Computed values

According to r2SCAN, tetragonal Bi2 Ga2 In1 P1 in No. 119 has a density of states within about 0.2 eV of the Fermi level of 0.075 states/eV per atom.
At the PBE level, orthorhombic iron ditelluride (remark: doubtful) shows a density of states within about 0.2 eV of the Fermi level of 0.113 states/eV per atom.